DFT results

Within HSE06, an oxygen divacancy (V(O)–V(O)) in monoclinic HfO2 (q = -1, S = 1/2, 4-fold and 4-fold coordinated O sites with mean Hf–O distances of 2.20 and 2.20 Å, approximate Ci symmetry) is found to have a net spin magnetization summed over all Hf sites of 0.75 electrons and a net spin magnetization summed over all O sites of 0.25 electrons.